Compound, Space group, Method, Result
CsCoO2, F-43m, r2SCAN+U, ΔHf -1.33 eV/atom
GaNi2Y2, "Immm, no. 71", DFT (r2SCAN), shear elastic modulus 37 GPa; modulus of elasticity in tension 99 GPa
BeNa2O12Si5, "I-4, no. 82", DFT (r2SCAN), magnetization M 0.00 μ_B/atom
MgBi, P-3m1, r2SCAN+rVV10, ΔHf -0.17 eV/atom
BiF5, "I4/m, no. 87", hybrid DFT (HSE06), "calculated smallest direct band-gap energy Eg,dir 4.44 eV"
LiNaTe, "Pnma, no. 62", HSEsol, calculated electronic band gap 3.22 eV
ZnGe3As2, I-4m2, rev-vdW-DF2, volume 23.3 A^3/atom
Li2SnZn, "Fm-3m, no. 225", DFT (r2SCAN), magnetization M 0.00 μ_B/atom